DFT results

At the r2SCAN meta-GGA level, MgZnO2 (space group 26, Pmc2₁) with an Mo concentration of 6.6×10²⁰ cm⁻³ on Mg sites (3.12% of them) (ordered alloy, periodic array of neutral dopants, at the undoped r2SCAN lattice, site symmetry 1, no spin-orbit coupling) (remark: not checked against measurements; another form is close in energy, and other methods may prefer it) shows a calculated mean in-gap impurity-band position ⟨E_IB⟩ − E_VBM (majority spin) of 1.67 eV, a calculated lower edge of the majority-spin in-gap impurity band relative to the VBM of 1.56 eV, a calculated top of the spin-up (majority) in-gap impurity band, referenced to the valence band top of 1.79 eV, a fractional occupation of the majority-spin impurity band in the band gap of 100 %, an in-gap IB weight on Mo (majority spin, ↑) of 76 % and a contribution from the neighbours of Mo to the impurity band in the band gap (majority spin) of 16 %.

At the HSE06 on r2SCAN+rVV10 geometries level, rhenium-doped 2H-MoTe2 (P63/mmc) at a doping concentration of 1.6×10²¹ cm⁻³ (12.5% of Mo sites) (layered bulk, q = 0 dopants in a periodic supercell, cell fixed at the host r2SCAN+rVV10 lattice, dopant site mm2, spin-orbit coupling not included) (remark: not checked against measurements; another form is close in energy, and other methods may prefer it) shows a calculated mean in-gap impurity-band position ⟨E_IB⟩ − E_VBM (majority spin) of 0.41 eV, a calculated lower edge of the majority-spin in-gap impurity band relative to the VBM of 0.16 eV, a calculated top of the spin-up (majority) in-gap impurity band, referenced to the valence band top of 0.49 eV, a fractional occupation of the majority-spin impurity band in the band gap of 100 %, an in-gap IB weight on Re (majority spin, ↑) of 27 % and a contribution from the neighbours of Re to the impurity band in the band gap (majority spin) of 16 %.